formula & symmetry & system & method & remark & phonon frequency (below which 50% of the heat is carried) [THz] & phonon mean free path (below which 50% of the heat is carried) [nm] \\
\hline
4H-SiC & #186 & substitutional Se impurity at the C site, 4H polytype, hexagonal (h) C site, charge +2, no free-carrier scattering, 1e20 defects/cm³, 300 K, relaxation-time approximation & HSE06 (partly with r2SCAN force constants) + T-matrix and Boltzmann transport & the same calculation in r2SCAN missed its lab check on dopants that give free carriers; the defect's scattering is probably a little low & 2.6 & 1700 \\